- restructured amorphous InGaZnO4 surface bearing OH groups following uptake of 5.2 HCl per nm², removal of one surface atom as ZnCl2(g), 1.16 nm² supercell: rev-vdW-DF2//r²SCAN+rVV10 (remark: not checked against measurements; a rebuilt layer, which a real surface needn't reach; an upper bound; one patch of a glass that a learned potential made) removal energy (at the easiest site found, with any ligands taken from the surface) 2.24 eV
- H-covered Al(100) at a coverage of 9.4 H atoms/nm², starting from the clean surface, removal of one surface atom as AlH3(g), 1.27 nm² supercell: r²SCAN+rVV10 (remark: not checked against measurements; an upper bound) removal energy (at the easiest site found, with any ligands taken from the surface) 2.14 eV